Simulation summary

We ran r2SCAN on monoclinic CuFePt (P2_1/m) and found that its states at Fermi level with spin-orbit coupling is 0.46 per eV per atom and its cohesive energy with spin-orbit coupling is 4.71 eV/atom.
We ran r2SCAN on cubic Cr2TiW (Fm-3m) and found that its colour CIELAB (L*) is 80, its colour CIELAB (a*) is -2, its colour CIELAB (b*) is -2 and its colour CIELAB (C*) is 3.
We ran r2SCAN on orthorhombic Ir3Mn2Ni3 (Pmmm) and found that its site moments (Mn) is 3.33 μB.
When orthorhombic BiLuO3 (Pnma) is calculated with r2SCAN shifted to the HSE06 gap + spin-orbit coupling, the refractive index at 589 nm (along a) is 2.38, the refractive index at 589 nm (along b) is 2.43 and the refractive index at 589 nm (along c) is 2.47.
When Rh2FeGa (P4/mmm) is calculated with r2SCAN, the states at the Fermi level per eV per atom of its element (Rh 4d) is 0.36, the states at the Fermi level per eV per atom of its element (Fe 3d) is 0.38, the states at the Fermi level per eV per atom of its element (Ga 4s) is 0.006 and the states at the Fermi level per eV per atom of its element (Ga 4p) is 0.066.
When Mn2Ir (Pnma) is calculated with r2SCAN, the states at the Fermi level is 0.65 per eV per atom.
When monoclinic GaI2K (Cm) is calculated with r2SCAN+rVV10, the calculated band gap is 2.16 eV.
We ran r2SCAN on rhombohedral AgAu4Mg2Sn (R-3m) and found that its permittivity at 633 nm (ε1) is -23 and its permittivity at 633 nm (ε2) is 25.
We ran r2SCAN on monoclinic FeNi5 (C2/m) and found that its magnetisation is 1.17 T and its spin polarisation at Fermi level is -68 %.
We ran r2SCAN on Ta2Mn4Al3C3 (C2/c) and found that its states at Fermi level with spin-orbit coupling is 0.40 per eV per atom and its cohesive energy with spin-orbit coupling is 5.45 eV/atom.
When tetragonal Ir4Rh5Ta4 (I4/m) is calculated with r2SCAN, the mean interband ε2 from 800 to 2500 nm is 53.
When orthorhombic O7Ti2Zn3 (Cmc2_1) is calculated with r2SCAN, the mean electron mass is 2.30 electron masses.
We ran r2SCAN on Ta3AlC (Cmcm) and found that its plasma frequency is 3.60 eV, its rms Fermi velocity is 4.65 ×10⁵ m/s, its resistivity times mean free path is 18.7 ×10⁻¹⁶ Ω m², its lowest plasma frequency is 2.35 eV, its highest plasma frequency is 4.09 eV and its resistivity times mean free path along best axis is 14.4 ×10⁻¹⁶ Ω m².
When monoclinic CNV4 (C2/m) is calculated with r2SCAN, the energy of formation is -0.81 eV per atom.
When monoclinic KO7V3 (C2/m) is calculated with r2SCAN+U, the effective density of valence states at 300 K is 5.9e+20 per cm³, the distance to the next valence band of its spin is 0.00 eV and the distance to the valence top of the other spin is 2.04 eV.
We ran r2SCAN+rVV10 on triclinic C10H11ClN2OS (P-1) and found that its mean Bader basin volume (C) is 9.5 Å³, its mean Bader basin volume (H) is 5.6 Å³, its mean Bader basin volume (O) is 16.2 Å³, its mean Bader basin volume (N) is 13.7 Å³, its mean Bader basin volume (S) is 31.6 Å³ and its mean Bader basin volume (Cl) is 30.8 Å³.